Simulation summary

* MFM capacitor at V = 0 (film: Pca21 HfO2 (001), both electrodes: W (110)), body-centred cubic W strained onto a film of 10 cation planes, atomically abrupt contacts, single-domain state, zero of polarisation at cubic fluorite: TASK on r²SCAN+rVV10 geometries (remark: not checked against measurements) out-of-plane electric field in the film (negative when opposite to the polarization) 2.3 MV/cm